Simulation summary

Mg3Al2O6 (space group R3m), Ag substituting for Mg (site 2 of 3), 1 in 12 | GGA-PBEsol | total spin magnetic moment of the cell 1 Bohr magnetons | highest spin moment of any atom 0.331 Bohr magnetons